Simulation summary

Crystal	Functional	Remark	Thermodynamic energy threshold E<sub>thr</sub> at 0 K [eV]
gas-phase dissociative electron attachment e⁻ + TaCl3(NMe2) → TaCl3 + NMe2⁻	r²SCAN-D4//ωB97X-D3(BJ)	not checked against measurements; a ground state's spin is unsure	3.28